Calculated properties

Compound  Space group  System  Method  Remark  Formation energy relative to that of Sb's most stable site (extreme Cu-rich limit, where a native defect costs no energy) [eV]  Formation energy relative to that of Sb's most stable site (extreme Al-rich limit, where a native defect costs no energy) [eV]  Formation energy relative to that of Sb's most stable site (chemical potentials midway between their two extremes) [eV]
tetragonal Al$_2$Cu  I4/mcm, tetragonal  antimony incorporated on the copper sublattice  RPBE  not checked against measurements  1.82  0.69  1.26